β-gallium sesquioxide [C2/m], Mg–Sn defect pair (MgGa–SnGa), charge +1, spin 1/2, on the Ga site with 6 O at a mean 2.00 Å and the Ga site with 6 O at a mean 2.00 Å, about C1 symmetry, nucleus: Sn with 6 O at 1.99 to 2.11 Å, part of the defect, 4.82 Å from the atom with the most spin by HSE06 (remark: the isotropic part lacks core polarization) -> isotropic ¹¹⁹Sn hyperfine coupling constant A_iso 1.39 MHz, anisotropic part (A∥ − a)/2 of the ¹¹⁹Sn hyperfine interaction -0.21 MHz
rutile tin(IV) oxide [P4₂/mnm], In–In defect pair (InSn–InSn), charge -1, spin 1/2, about Cs symmetry, nucleus: Sn with 6 O at 2.05 to 2.08 Å, 4.76 Å from the atom with the most spin, mean of 2 alike by r2SCAN on HSE06 geometries (remark: the isotropic part lacks core polarization) -> isotropic ¹¹⁹Sn hyperfine coupling constant A_iso 27.8 MHz, anisotropic part (A∥ − a)/2 of the ¹¹⁹Sn hyperfine interaction -0.64 MHz
monoclinic hafnium(IV) oxide, C–Sn defect pair (CO–SnHf), charge -1, spin 1/2, on the O site with 4 Hf at a mean 2.20 Å, about C1 symmetry, nucleus: Sn with 5 O at 2.05 to 2.34 Å and 1 C at 2.06 Å, part of the defect, 2.06 Å from the atom with the most spin by r2SCAN on HSE06 geometries (remark: this charge is never the stable one; the isotropic part lacks core polarization) -> isotropic ¹¹⁹Sn hyperfine coupling constant A_iso 606 MHz, anisotropic part (A∥ − a)/2 of the ¹¹⁹Sn hyperfine interaction -8.69 MHz